Simulation summary

tetragonal Fe2TeS6 in P42/mnm, #136 by r²SCAN → density of states N(E) averaged over approximately EF ± 0.4 eV 0.430 states/eV per atom, near-EF spin polarization 12.92 %, largest atomic spin magnetic moment 2.767 Bohr magnetons
trigonal SrPbMgH6 in P3m1, #156, sheared by +2.4% between the [0001] and [1-100] axes by TM → theoretical E_gap 1.6 eV
cubic Hf2Pt6C in Fm-3m, #225, fixed Hf2Rh6C cell by PBEsol (remark: doubtful) → C44 -186.3 GPa
tetragonal Sc2OsPd in P4/mmm, #123 by PBEsol+DMFT → theoretical E_gap 0.0 eV